Simulation summary

## the gas-phase reaction Hf(CH3O)(MeCp)2(CH3) + Si(O)(OSiH3)2 → Hf(OSi(CH3)(OSiH3)2)(CH3O)(MeCp)2, second reactant: a molecular model of a silanone, which is an Si=O; surface modeled: silica
ωB97X-D3(BJ) results
Hirshfeld charge at the Hf center of the product: 0.63 e
Hirshfeld charge q(Si) at the product's reaction site: 0.54 e

## gas-phase reaction Hf(MeCp)2(CH3)2 + cyclo[NHSiH2NHSiH2] → Hf(NHSiH2NHSiH2CH3)(MeCp)2(CH3), second reactant: a molecular model of a silazane ring of two Si; surface modeled: silicon nitride
ωB97X-D3(BJ) results
Hirshfeld charge at the Hf center of the product: 0.55 e
Hirshfeld charge q(Si) at the product's reaction site: 0.36 e